Simulation summary

MACE-MPA-0 (machine-learned potential) run on Ba₃V₂O₆ [I4/mmm, tetragonal] finished: volume = 16 Å^3/atom
PET-MAD-S 1.6 (machine-learned potential) run on KBrCl₆ [C2/m, monoclinic] finished: volume = 32 Å^3/atom
PBEsol run on La₃TiAl₂O₉ [P3̄m1, trigonal], +3% equibiaxial strain in (112̄0), other strain components zero finished: N(E) within ~0.4 eV of EF = 0.339 states/eV per atom, spin polarization near EF = 47.52 %, max. atomic spin moment ms = 0.601 μ_B, E(ε) − E(0) = 25.45 meV/atom, half-trace of the in-plane stress tensor (compression negative) = 11.77 GPa
PBEsol run on KLiHgAs [R3m] finished: E_form = -0.3 eV atom⁻¹
PBEsol run on KTP-type RbTiPO₅ (remark: doubtful) finished: direction-averaged hole mass mh (harmonic mean) = 2.136 m_e
r2SCAN run on MgCd₂Hg₂Te₅ [I4̄m2, tetragonal], -1% uniaxial deformation along [001] finished: E(ε) − E(0) = 0.260 meV/atom, uniaxial stress σ (positive in tension) = -0.217 GPa
HSE06+BSE run on K₂NaLaF₆ [I4/m, tetragonal] (remark: doubtful) finished: exciton binding energy (lowest direct state) = 2.777 eV, E_opt (first bright exciton) = 6.530 eV, index of refraction at 589 nm (excitons included) = 1.482
PBEsol run on ScGaH₄F₂ [I4/mmm, tetragonal] (remark: doubtful) finished: direction-averaged hole mass mh (harmonic mean) = 0.500 m_e
vdW-DF2 run on CsNpAgS3 [Cmcm], +2.4% biaxial strain in the (001) plane finished: total magnetic moment per atom = 0.5 μB per atom
PBEsol+DMFT run on FeCo₂Pt₅ [Cmmm, orthorhombic] finished: largest paramagnetic-state d-shell local moment at long times = 2.627 μ_B, largest instantaneous d-shell magnetic moment = 2.837 μ_B
PBEsol run on Nb₁₀Ga₇ [P3̄1m, trigonal] finished: lowest zone-centre optic mode frequency (negative when imaginary) = 80.86 1/cm
r²SCANh run on Sr₂Pb₄O₄BrCl₃ [P1, triclinic], -3% equibiaxial strain in (001), other strain components zero finished: calculated VBM–CBM gap = 3.2 eV
PBEsol run on Na₆AsPS₈ [Pm, monoclinic] finished: calculated VBM–CBM gap = 2.2 eV
LDA+U run on K₂CdCl₂Br₂ [I4/mmm, tetragonal] finished: calculated lowest direct bandgap = 2.999 eV
vdW-DF2 run on β-TeO₂ [Pbca, orthorhombic], at a pressure of 6 GPa (remark: doubtful) finished: direction-averaged hole mass mh (harmonic mean) = 0.856 m_e
r2SCAN run on BiVCl₆ [R3̄, rhombohedral], -1% uniaxial deformation along [0001] finished: max. atomic spin moment ms = 1.860 μ_B, E(ε) − E(0) = 0.397 meV/atom, uniaxial stress σ (positive in tension) = -0.434 GPa
optB88-vdW run on N-Nb₂O₅, -3.6% equibiaxial strain in (001) finished: E(ε) − E(0) = 39.51 meV/atom, half-trace of the in-plane stress tensor (compression negative) = -12.19 GPa
HSEsol run on C₁₀H₂F₄O₂Se [P1̄, triclinic] finished: calculated lowest direct bandgap = 4.072 eV
r2SCAN run on TaW₂S₂Se₄ [P3m1, trigonal], at a pressure of 1 GPa finished: N(E) within ~0.2 eV of EF = 0.293 states/eV per atom
r2SCAN run on NbMoAuAl₅ [Pmm2, orthorhombic] finished: lattice parameter a = 3.719 Å, lattice constant b = 3.812 Å, lattice parameter c = 8.792 Å, density = 6.937 g/cc, average nearest-neighbor distance = 2.668 Å
HSE06 run on SrCoSb [P63/mmc], on the lattice of SrPdSb (remark: doubtful) finished: Voigt–Reuss–Hill shear modulus = 25.48 GPa, Hill-averaged Young's modulus = 64.84 GPa, c11 = 107.6 GPa, c12 = 48.67 GPa, c13 = 25.33 GPa, c33 = 52.22 GPa
PBEsol run on Mn₂PdNiSb₂ [R3m, rhombohedral] finished: volume = 18 Å^3/atom
HSE06 run on CaIn₂SiO₆ [Cc, monoclinic], -3.6% equibiaxial strain in (001) finished: calculated lowest direct bandgap = 3.957 eV
rev-vdW-DF2 run on CdSn₂S₃ [Cmcm, orthorhombic] finished: E_form = -0.6 eV atom⁻¹